Computed values

We ran transition-state theory on rev-vdW-DF2//r²SCAN+rVV10 on H2 adsorbed on amorphous Si₃N₄ at coverages of 4.3 NH₂/nm² and 4.3 NH/nm² after conversion of one N-H* site to N-WF₅* by WF₆ with release of HF (cell footprint 1.16 nm², gas pressure set to 10 Pa) (remark: not checked against measurements; one patch of a glass that a learned potential made; the precursor's own reaction is doubtful; the slab has a lower form) and found that its log10 θ_eq of the intact molecule at 250 °C, neglecting reactions is -7.8. We ran transition-state theory on r²SCAN+rVV10 on MoCl5 adsorbed on a full inhibitor layer of bis(dimethylamino)dimethylsilane (bound by SiMe2(NMe2)2 → SiC6H17N2* + ½ H2; 1.9 per nm²) on bare ruthenium(0001) (cell footprint 1.57 nm², gas pressure set to 10 Pa) (remark: not checked against measurements; the adsorbed precursor is ionized, so this holds only at about one per cell; with estimated vibrations) and found that its log10 θ_eq of the intact molecule at 400 °C, neglecting reactions is 0.0. We ran transition-state theory on rev-vdW-DF2//r²SCAN+rVV10 on HfCl4 adsorbed on a full inhibitor layer of iodoethane (bound by EtI → C2H4* + I* + ½ H2; 2.7 per nm²) on bare tungsten(110) (cell footprint 1.48 nm², gas pressure set to 10 Pa) (remark: not checked against measurements; with estimated vibrations) and found that its log10 θ_eq of the intact molecule at 250 °C, neglecting reactions is -9.1. When H2 adsorbed on a full inhibitor layer of HCOOH (bound by HCOOH + OH* → CHO2* + H2O; 1.4 per nm²) on methylated amorphous SiO₂ with 2.8 × 10¹⁴ Si-CH₃/cm² and 1.4 × 10¹⁴ OH/cm² (SiOCH model) (cell footprint 1.45 nm², gas pressure set to 10 Pa) is calculated with transition-state theory on HSE06-D3(BJ)//r²SCAN+rVV10 (remark: r2SCAN+rVV10 missed its lab check on layers' densities and losses; one patch of a glass that a learned potential made; the slab may have a lower form), the log10 θ_eq of the intact molecule at 250 °C, neglecting reactions is -6.8. When tricarbonyl(cycloheptatriene)molybdenum adsorbed on a full inhibitor layer of trimethoxy(propyl)silane (bound by Si(nPr)(OMe)3 → SiC5H13O2* + CH2O* + ½ H2; 2.0 per nm²), less one molecule per cell, on bare molybdenum(110) (cell footprint 1.54 nm², gas pressure set to 10 Pa) is calculated with transition-state theory on optB88-vdW//r²SCAN+rVV10 (remark: not checked against measurements; a structure isn't fully relaxed; with estimated vibrations), the log10 θ_eq of the intact molecule at 250 °C, neglecting reactions is 0.0. When tricarbonyl(trimethylenemethane)ruthenium adsorbed on a full inhibitor layer of butanethiol (bound by BuSH → C4H9S* + ½ H2; 6.1 per nm²) on bare copper(111) (cell footprint 1.48 nm², gas pressure set to 10 Pa) is calculated with transition-state theory on r²SCAN+rVV10 (remark: not checked against measurements; with estimated vibrations), the log10 θ_eq of the intact molecule at 250 °C, neglecting reactions is -11.4. When HfCl4 adsorbed on a full inhibitor layer of ethanol (bound by EtOH + OH* → C2H5O* + H2O; 5.9 per nm²), less one molecule per cell, on amorphous HfO2 with 6.7 OH per nm² (1.19 nm² cell, gas at 10 Pa) is calculated with transition-state theory on HSE06-D3(BJ)//r²SCAN+rVV10 (remark: not checked against measurements; it binds more strongly between the inhibitors; one patch of a glass that a learned potential made; rates may be too high at low temperature; with estimated vibrations), the log10 θ_eq of the intact molecule at 250 °C, neglecting reactions is -5.6. When trimethylindium adsorbed on a-Al₂O₃ (7.2 OH/nm²) (cell footprint 1.11 nm², gas pressure set to 10 Pa) is calculated with transition-state theory on optB88-vdW//r²SCAN+rVV10 (remark: not checked against measurements; includes a surface proton's move; one patch of a glass that a learned potential made; the slab has a lower form), the log10 θ_eq of the intact molecule at 250 °C, neglecting reactions is -3.1.